With r2SCAN meta-GGA, we obtain for DyLiGe (#189) a nearest neighbours (Li–Ge) of 2.68 Å and a nearest neighbours (Dy–Ge) of 2.98 Å.
With r2SCAN meta-GGA, we obtain for Pd2CuTe2 (#72) a nearest neighbours (Cu–Te) of 2.67 Å and a nearest neighbours (Pd–Te) of 2.70 Å.
Calculations on TiPdCu4 (F-43m) with r2SCAN meta-GGA yield a nearest neighbours (Cu–Cu) of 2.38 Å, a nearest neighbours (Pd–Cu) of 2.79 Å and a nearest neighbours (Ti–Cu) of 2.79 Å.
Calculations on Na2Rb3As4 (#12) with r2SCAN+rVV10 yield a nearest neighbours (As–As) of 2.43 Å, a nearest neighbours (Na–As) of 2.97 Å and a nearest neighbours (Rb–As) of 3.45 Å.